First-principles data

Pt at the coincidence interface of Cu(111) with two sheets of graphene (most stable site, one solute atom per 0.66 nm², matched at 12:13 surface cells, rotated by 16.1°, graphene strained by -1.5% and -1.5%) was studied in r2SCAN+rVV10 (remark: an idealized interface, with no sites tried inside the graphene), where its distance between the platinum solute and its closest copper neighbor equals 2.55 Å, its distance between the platinum solute and its closest carbon neighbor equals 3.43 Å, its Pt solute charge from Bader analysis equals -0.68 e and its Voronoi atomic volume of segregated Pt equals 14.7 Å^3.